Crystal & Symmetry & System & Theory & Remark & Surface energy [J/m2] \\
\hline
CuAl3 & P-3m1 & (10-10) surface, 4.8 Å film & PBEsol & - & 0.8 \\
monoclinic NaN$_{3}$ & - & (100) surface plane, 14.8 Å thick & LDA & doubtful: it includes the strain energy of another functional's geometry & 0.3 \\
beta-Sn$_{3}$N$_{4}$ & - & (0001) surface plane, 6.9 Å thick & PBE & - & 1.5 \\
orthorhombic VTiSi$_{4}$ & F222 & (110) surface plane, 4.1 Å thick & PET-MAD-S 1.6 (machine-learned potential) & - & 2.0 \\